The (11-20) surface of ScCuSe2 [P3m1] (11.7 Å film) was studied in DFT-HSE06, where its electron affinity (EA) equals 3.52 eV.
The (010) surface of GeO2 [Pna21] (7.2 Å film) was studied in DFT-PBEsol, where its electron affinity (EA) equals 5.64 eV.
Within r2SCAN+D3(BJ)-ATM, the (0 1 0) face of RbAgH2Br4 [I222] (thickness t = 12.1 Å) is found to have an electron affinity (EA) of 2.49 eV.
Within DFT (LDA), the (0 0 1) face of SrAg2Te2 [C2/c] (thickness t = 13.5 Å) is found to have an electron affinity (EA) of 3.81 eV.
Within rVV10, a 2D sheet of Ta2W2S7Se [Cm] (1-layer) (remark: doubtful) is found to have an electron affinity (EA) of 5.75 eV.
The (10-10) face of NaAcPo2 [R-3m] (thickness t = 8.3 Å) was studied in HSEsol, where its electron affinity (EA) equals 3.06 eV.
The (11-20) face of InGaP2 [R-3m] (thickness t = 8.0 Å) was studied in DFT-r2SCAN, where its electron affinity (EA) equals 4.02 eV.
Within DFT-r2SCAN, a (110)-oriented film of Ba2AuSb (roughly 12 angstroms thick, using the ordered phase's crystallographic axes) is found to have an electron affinity (EA) of 2.39 eV.
A 2D sheet of HfSnS4 [P2_1/m] (2 layers thick) was studied in SCAN, where its electron affinity (EA) equals 5.25 eV.
Within DFT-HSE06, a (100) film of Pb2SnS3 (about 8 Å thick ({110} on the underlying cubic axes)) is found to have an electron affinity (EA) of 3.12 eV.
Within DFT-HSE06, a neutral Va_Se center (site 2 of 3) in a sheet of HfSeTe (supercell size: 27 atoms) (remark: doubtful) is found to have an electron affinity (EA) of 4.46 eV.
Within HSE06+D3, a 2D sheet of SnZrBr6 [C2/m] (1-layer) is found to have an electron affinity (EA) of 4.08 eV.